formula & symmetry & case & functional & remark & result \\
\hline
a-Al$_{2}$O$_{3}$-coated a-In$_{3}$GaZn$_{2}$O$_{8}$ & - & O atom (bonded to 1 Ga at 1.83 Å, 1 Zn at 1.84 Å and 1 In at 2.16 Å; 3.7 Å from the defect's centre; 1.8 Å into the amorphous In3GaZn2O8 from the interface) at an In vacancy with added H (charge 0; 1.7 Å into the amorphous In3GaZn2O8 from the interface) in a stack & PBEsol ΔSCF on HSE06 geometries & atoms' shifts narrowly missed their lab check; one small model of the interface & O 1s core-electron binding energy shift (ΔCEBE), zeroed at the interior average of the amorphous In$_{3}$GaZn$_{2}$O$_{8}$ film without the defect -0.56 eV; initial-state part of ΔE$_{B}$(O 1s) w.r.t. the mean E$_{B}$ of interior sites in amorphous In$_{3}$GaZn$_{2}$O$_{8}$ with the defect absent -0.93 eV; screening contribution to the O 1s binding-energy shift with respect to the average inside the a-In$_{3}$GaZn$_{2}$O$_{8}$ without the defect 0.37 eV \\
Si$_{0.5}$Ge$_{0.5}$(100)-2×1 with 1 ML of H (one on every dimer atom) & - & C atom (in C2H6Al; bonded to 3 H and Al; one of 2 alike) of the adsorbed product of the step Si-H* + AlMe3 → Si-AlMe2* + CH4, coverage 0.82 per nm² & PBEsol ΔSCF on r2SCAN+rVV10 geometries & not checked against measurements; one random arrangement of the alloy; the product may have lower forms & ΔBE(C 1s) vs. C bonded to 3 H and Al in AlMe3(g) -0.99 eV \\
gallium(III) nitride (GaN) & - & pair made of a vacancy on the nitrogen sublattice and calcium substituting for gallium, charge +1, spin 1/2, about Cs symmetry, nucleus: Ga with 4 N at 1.93 to 1.99 Å, 3.04 Å from the atom with the most spin, mean of 2 alike & r2SCAN on HSE06 geometries & - & ⁶⁹Ga quadrupole coupling constant 12.9 MHz; integrated spin magnetization in the atom's Voronoi volume 0.005 electrons \\
N dangling bond (two Si back-bonds) with Se at the N site, near the polar-face Si$_{3}$N$_{4}$/GaN interface & - & 5.4 Å into the amorphous Si3N4 from interface 1, the Ga face, (0001), of GaN against Si3N4 & DFT-HSE06 & one site in one model & M$_{tot}$ (spin) for charge state 0 0.00 μB; distance from the Se atom to its nearest bonded neighbor, Si, in the 0 charge state 2.188 angstrom; IAO charge on the selenium atom (q = 0) -0.35 e \\
Ge$_{4}$SeS$_{3}$ & P$\bar{1}$, no. 2 & antimony substituting for selenium, an ordered alloy & r2SCAN+rVV10 & - & shortest Sb–Ge bond length, q = -1 2.67 angstrom; Sb displacement from the ideal lattice site, charge state -1 0.19 angstrom \\
the aqueous oxidation of the Si-C bond of Si(OH)F2-CH3 (a cluster model of a low-k organosilicate) by H2SO5 & - & 3 further explicit waters, etchant at 1 mol/L, its parts already together, multistep oxidation & r2SCAN-D4/SMD//B3LYP-D4 & this method missed its lab check & relative Gibbs energy of the pre-reactive complex (25 °C, separated reactants as zero) 14.5 kJ/mol; free energy of TS1 with respect to the isolated reactants at 25 °C (Si–O formation with 2 H transfers) 49.4 kJ/mol; relative Gibbs energy of the intermediate adduct (25 °C, separated reactants taken as zero) 48.9 kJ/mol; Gibbs energy of the second transition state relative to the separated reactants (C-O forms, Si-C breaks, O-O breaks and 2 H transfers, 25 °C) 80.2 kJ/mol; G$_{rel}$ of the product complex (25 °C, reference: infinitely separated reactants) -311.8 kJ/mol \\
hydroxylated ($\bar{1}$11) face of monoclinic-phase ZrO$_{2}$ bearing 4.5 bridging OH groups per square nanometer & - & C atom (bonded to H, C and N; 2.9 Å above the adsorbate-free surface's top heavy atom) of intact adsorbed imidazole, coverage 0.75 per nm² & PBEsol ΔSCF on r2SCAN+rVV10 geometries & not checked against measurements & core-level C 1s binding-energy shift (relative to C bonded to H, C and N in gaseous imidazole, 1.37 and 1.37 Å from its heavy neighbours) -0.27 eV \\
α-cristobalite-type SiO$_{2}$(101) with a surface fluorine concentration of 4.9 × 10¹⁸ atoms m⁻² & - & O atom (bonded to C and Al, and to Si of the surface) of intact adsorbed AlMe2(OiPr), coverage 0.61 per nm² & r2SCAN ΔSCF on r2SCAN+rVV10 geometries & not checked against measurements & O 1s core-electron binding energy shift (ΔCEBE) from O bonded to both C and Al in an isolated (CH3)2AlOCH(CH3)2 molecule 2.75 eV; initial-state part of the O 1s shift (relative to O bonded to C and Al in gaseous AlMe2(OiPr)) 3.44 eV; final-state (screening) part of the O 1s shift (relative to O bonded to C and Al in gaseous AlMe2(OiPr)) -0.69 eV \\